First-principles data

compound	space group	method	E_form [eV/atom]
ZrTi3Ag2Cu2	I4mm	BEEF-vdW	-0.04
NbVO5	P4/nmm	rVV10	-2.57